compound  case  theory  remark  K conduction valley energy referenced to the CBM in the undoped host [eV]  doped-minus-undoped energy of the conduction valley at K relative to the conduction band edge [eV]  depth of the valence valley at K below the valence band edge in the undoped host [eV]
2H-MoTe2 (space group P63/mmc) with Hf replacing 4.17% of the Mo atoms (5.4×10²⁰ cm⁻³)  bulk, supercell with neutral dopants, fixed undoped r2SCAN+rVV10 lattice, Wyckoff site symmetry mm2, spin-orbit coupling omitted  r²SCAN on r²SCAN+rVV10 geometries  not checked against measurements; another form is close in energy, and other methods may prefer it; its carriers are neither clearly free nor bound  0.139  0.017  0.071